compound & functional & remark & minimum thermal conductivity at 300 K (Cahill-Pohl model) [W/m·K] & Cahill-Pohl lower limit to the thermal conductivity at high T [W/m·K] & speed of sound (longitudinal) [km/s] & transverse speed of sound [km/s] \\
\hline
a-HfAlOxNy (Hf:Al = 71:29, O:N = 51:49) & r2SCAN+rVV10 & a learned potential made the glass & 1.0 & 1.1 & 5.30 & 2.81 \\
a-(In$_{2}$O$_{3}$)$_{0.579}$(Al$_{2}$O$_{3}$)$_{0.15}$(Ga$_{2}$O$_{3}$)$_{0.14}$(SnO$_{2}$)$_{0.131}$ & r2SCAN+rVV10 & a learned potential made the glass & 0.97 & 1.1 & 5.24 & 2.71 \\
a-Al0.61Zr0.31Hf0.08O1.695 & r2SCAN+rVV10 & a learned potential made the glass & 1.2 & 1.5 & 6.46 & 3.46 \\
a-Si0.4Al0.3P0.3O2 & r2SCAN+rVV10 & a learned potential made the glass & 1.1 & 1.3 & 5.89 & 3.50 \\
a-Al0.7P0.3O1.8 & r2SCAN+rVV10 & a learned potential made the glass & 1.3 & 1.6 & 6.74 & 3.86 \\
amorphous In70Si30 oxide & r2SCAN+rVV10 & a learned potential made the glass & 0.90 & 1.0 & 4.97 & 2.52 \\
amorphous Si5Te49Se46 & r2SCAN+rVV10 & a learned potential made the glass; its conductivities tend to be high & 0.22 & 0.22 & 2.04 & 1.06 \\
amorphous Sb39Ge22Te39 & r2SCAN+rVV10 & a learned potential made the glass; its conductivities tend to be high & 0.28 & 0.29 & 2.50 & 1.36 \\